Substitutional cadmium on the silicon site in beta-moly disilicide (space group #180) (substituted fraction x = 1/18) was studied in HSE, where its calculated widest gap near the Fermi level equals 0.236 eV and its calculated gap between filled and empty levels equals 0.000 eV.

Within r²SCAN, substitutional germanium on the arsenic site (3-fold site) in MoNiAs (space group #189) (substituted fraction x = 1/9) is found to have a substitution energy of -0.09 eV.